First-principles data

an isolated pair of neutral C and Ga atoms (lowest electronic state found) was studied in scalar-relativistic r²SCAN, where its energy of the next electron configuration found above the lowest (0.45 Å apart) equals 0.04 eV, its energy of the next electron configuration found above the lowest (0.5 Å apart) equals 0.52 eV, its energy of the next electron configuration found above the lowest (0.6 Å apart) equals 0.17 eV, its energy of the next electron configuration found above the lowest (0.7 Å apart) equals 0.23 eV, its energy of the next electron configuration found above the lowest (0.8 Å apart) equals 0.40 eV and its energy of the next electron configuration found above the lowest (0.9 Å apart) equals 0.27 eV.
a rearranged NH2- and NH-terminated amorphous Si3N4 surface at an adsorbed HCl coverage of 1.7 nm⁻² (1.16 nm² slab cell) was studied in r²SCAN+rVV10 (remark: a rebuilt layer, which a real surface needn't reach; one patch of a glass that a learned potential made), where its number of broken back bonds in the cell equals 3.